Calculated properties

HSE06 ΔSCF on r2SCAN+rVV10 geometries run on hydroxylated monoclinic HfO2(-111) surface (2.3 terminal OH/nm², 2.3 bridging OH/nm²), surface O atom (bonded to 2 H and Hf; donating an H bond to O; 0.1 Å above the adsorbate-free surface's top heavy atom) beside reacted MeSO3H (split into CH3O3S (on Hf) and H (on O)), coverage = 0.76/nm2 (remark: its lab check passed, but had no case like this; other products may be lower) finished: O 1s binding energy (referenced to the vacuum level of the adsorbate-free surface, calibrated to one measured line) = 538.66 eV, XPS chemical shift of O 1s from the substrate component = 3.47 eV
r2SCAN ΔSCF on r2SCAN+rVV10 geometries run on amorphous SiO2 with a surface OH density of 4.1 nm⁻², surface O atom (bonded to Si; accepting an H bond from N, accepting an H bond from O; 0.4 Å below the adsorbate-free surface's top heavy atom) beside reacted HNMe2 (turned into C2H8N (with H from the slab, with no bond to the surface)), coverage = 0.69/nm2 (remark: its lab check passed, but had no case like this; one small patch, and a learned potential made the glass; the surface is metastable, as it has a lower form; other products may be lower) finished: O 1s binding energy (referenced to the vacuum level of the adsorbate-free surface, calibrated to one measured line) = 536.13 eV, XPS chemical shift of O 1s from the substrate component = -2.08 eV, initial-state O 1s chemical shift referenced to the substrate signal = -1.81 eV, O 1s final-state shift vs. the substrate line = -0.27 eV
HSE06 ΔSCF on r2SCAN+rVV10 geometries run on amorphous Al2O3 with 7.2 OH per nm², surface O atom (bonded to H and Al, and to Al of the adsorbate; level with the adsorbate-free surface's top heavy atom) beside intact adsorbed AlMe2(OiPr), coverage 0.90 per nm² (remark: its lab check passed, but had no case like this; one small patch, and a learned potential made the glass; the surface is metastable, as it has a lower form; a bond of the surface opens) finished: O 1s binding energy (referenced to the vacuum level of the adsorbate-free surface, calibrated to one measured line) = 538.27 eV, XPS chemical shift of O 1s from the substrate component = 2.28 eV
HSE06 ΔSCF on r2SCAN+rVV10 geometries run on amorphous InGaZnO4 with a surface OH density of 6.9 nm⁻², surface O atom (bonded to H and Ga, and to Si of the adsorbate; donating an H bond to O; 0.4 Å above the adsorbate-free surface's top heavy atom) beside intact adsorbed SiH2Cl2, coverage = 0.86/nm2 (remark: its lab check passed, but had no case like this; one small patch, and a learned potential made the glass; the surface is metastable, as it has a lower form; at best metastable, as a reacted form is lower) finished: O 1s binding energy (referenced to the vacuum level of the adsorbate-free surface, calibrated to one measured line) = 537.60 eV, XPS chemical shift of O 1s from the substrate component = 3.07 eV
RPBE ΔSCF on r2SCAN+rVV10 geometries run on Mo(110) (clean surface), O atom (in CH3O; bonded to C, and to 3 Mo of the surface) of reacted MeOH (split into CH3O (on Mo) and H (on Mo)), coverage = 0.89/nm2 (remark: other products may be lower) finished: O 1s core-level binding energy relative to EF (calibrated against one experimental peak) = 532.23 eV